Computed values

Rh on one top-plane Si site of the Si-terminated C49-TiSi₂(021) surface, a < c < b, Rh relaxes away from the substitutional site; RPBE on rescaled rev-vdW-DF2 geometries (remark: the same calculation in rev-vdW-DF2 missed its lab check on pure metals; the real surface would probably be partly covered by its own adatoms; not fully relaxed); formation energy of substitutional Rh on the Si site (referenced to the elemental solids): 0.01 eV; ΔE_seg (this site minus the equivalent site at 5.4 Å depth): -0.55 eV
substitutional Pd at the Ti site 5.1 Å below the Si/Ti-terminated TiSi(210) surface, in the b < c < a setting; BEEF-vdW on rescaled rev-vdW-DF2 geometries (remark: the same calculation in rev-vdW-DF2 missed its lab check on pure metals); formation energy of substitutional Pd on the Ti site (referenced to the elemental solids): 1.77 eV